DFT results

With DFT (LDA), we obtain for InGaAlAs₃ (space group P3m1, #156) a VRH shear modulus G of 37.51 GPa, an E_Hill of 95.05 GPa, an elastic constant C11 of 123.1 GPa, an elastic constant C12 of 41.83 GPa and an elastic constant C13 of 36.20 GPa. With rVV10, we obtain for ReO3-type WO₃ (+1.5% biaxial strain in the (110) plane, other dimensions held) a lowest zone-centre optic mode frequency (negative when imaginary) of -319.6 cm-1. With r2SCAN+rVV10, we obtain for GeBiSbTe₄ (space group R3̄m, #166) (remark: doubtful: it includes the strain energy of another functional's geometry) a formation energy per atom of -0.1 eV/atom. Calculations on TiWO₅ (space group Amm2, #38) (+3.6% biaxial strain in the (001) plane) with DFT-PBEsol yield a lattice parameter along the a axis of 3.896 Å, a unit-cell edge length b of 3.938 Å, a unit cell dimension c of 12.41 Å, a crystal density of 5.436 g/cm3, a mean NN distance of 1.913 Å and a minimum first-shell distance around W of 1.815 Å. As measured, HgMn (Pm-3m) has a formation enthalpy of -1 kcal/mol. With RPBE, we obtain for CsCl-type HgMn (space group Pm3̄m, #221) a formation energy per atom of -0.1 eV/atom. Calculations on a sheet of Pb₂Sn₂I₇Br with DFT (LDA) yield a calculated minimum direct energy gap of 2.427 eV. Calculations on Ni2MnGa (space group Fm-3m) with PET-OMat-S (machine-learned potential) (remark: without LO-TO splitting) yield a highest phonon wavenumber at q = 0 (without LO–TO splitting) of 249 cm-1. Calculations on Sc₂InGaO₆ (space group P3̄m1, #164) (+2% biaxial strain in the (0001) plane) with GW (G₀W₀@PBE) yield a calculated bandgap energy of 3.1 eV.